According to r2SCAN, the (001) facet of BiLuO4 (#13) (8.1 Å film) has an EA of 6.32 eV. According to HSE06, neutral antisite Si on the In sublattice (Si(In)) in a sheet of InSiS3 (30-atom cell) (remark: doubtful) has an EA of 4.53 eV.